adatom of sulfur on the (111)-oriented palladium surface, lowest-energy site at a coverage of 1.7 S/nm² by rev-vdW-DF2 (remark: this method missed its lab check on pure metals) → ΔE_ads for H2S(g) + * → S* + H2(g) (negative if exothermic) -1.92 eV
solute Ni atom at the [001] symmetric tilt CSL boundary Σ17(410) in fcc Cu, solute coverage of one atom per 0.79 nm² by r2SCAN meta-GGA (remark: this method missed its lab check) → segregation energy at the most stable site, relative to a substitutional site in bulk Cu (negative = favorable segregation) 0.00 eV
amorphous indium zinc oxide with an atomic In:Zn ratio of 1:3, H atom (neighbours Zn at 1.59 Å (which has 2 O), Zn at 1.89 Å (4 O); nearest O at 2.38 and 2.69 Å) at an O vacancy holding two H (charge 0; as two H on metals; the missing O was bonded to 4 Zn; nearest metals Zn at 1.7 Å, Zn at 2.0 Å, Zn at 2.5 Å, Zn at 3.1 Å and Zn at 3.4 Å) by HSE06 on r²SCAN geometries (remark: such values missed their lab check, which had only other elements; a learned potential made the glass; includes a lasting rearrangement of the glass) → ²H quadrupole coupling C_Q (eQV_zz/h) 0.069 MHz, EFG asymmetry parameter η 0.22
the reaction AlH(CH3)2* → AlH(CH3)* + CH3* on Al-terminated γ-TiAl(110) precovered with 8.8 Cl per nm², 1.37 nm² cell by harmonic transition-state theory on RPBE//rev-vdW-DF2 (remark: the layer has a lower arrangement that the search missed; the surface itself rearranges; counts from the reactant's rearranged layer; the top may be too high, as its layer is in a higher form than the reactant's; the search may have missed a lower arrangement of the layer; may include a further rebuilding of the surface; the layer is metastable) → log10 γ (reaction probability per gas-phase collision with the surface, no blocking by the layer, 300 °C) -12.7
amorphous ZrO2 on amorphous Al2O3, Zr atom (bonded to 7 O at 1.99 to 2.35 Å; 2.0 Å from the defect's centre; 2.4 Å into the amorphous ZrO2 from the interface) at an O vacancy (charge +2; 4.2 Å into the amorphous ZrO2 from the interface) in a stack by HSE06 ΔSCF (remark: atoms' shifts narrowly missed their lab check; one small model of the interface; includes a wider rearrangement of the stack; atoms move off their sites) → Zr 3d XPS peak shift toward higher binding energy from the average position inside the amorphous ZrO2 before the defect is introduced 0.59 eV
Si–N bond cleavage by aqueous OH⁻ in the silicon nitride cluster model SiF3-N(SiH3)2, with 1 more explicit water and 1 M etchant, adduct-forming associative path by DLPNO-CCSD(T)/CBS//B3LYP-D4 plus ωB97M-V/SMD solvation (remark: this method missed its lab check; no saddle was found, so a constrained structure stands in for it; with so few waters the separated reactants lie too high, so the etchant seems too reactive) → ΔG‡(TS1) vs. separated reactants (Si–O formation + H transfer, 25 °C) 32.2 kJ/mol
F penetration into stepped Mo(321), 10.8 at./nm² of adsorbed F (6 per simulation cell), surface-to-subsurface migration of the weakest-bound atom between its most stable sites, final depth up to 2.15 Å, others as surface spectators by BEEF-vdW + harmonic transition-state theory on rescaled rev-vdW-DF2 geometries and vibrations (remark: not checked against measurements; a lower route may have been missed) → base-10 logarithm of the rate constant in s⁻¹ at 200 °C -41.3, base-10 logarithm of the rate constant in s⁻¹ at 300 °C -32.0, base-10 logarithm of the rate constant in s⁻¹ at 400 °C -25.4
4H-SiC, S–vacancy defect pair (S_C–Vac_Si), on a hexagonal C lattice site and a quasi-cubic Si lattice site, total spin moment 1 μB in the -1 charge state and 0 μB in the -2 charge state by r2SCAN meta-GGA (remark: the carrier changes its orbital on the way; such barriers missed their lab check, and real ones can be far lower) → ΔEb for electron capture, q = -1 (classical, from potential energy curves along the configuration coordinate) 0.09 eV, Marcus barrier for electron capture in charge state -1 0.12 eV, hole capture barrier from Marcus theory (initial charge state -2) 1.80 eV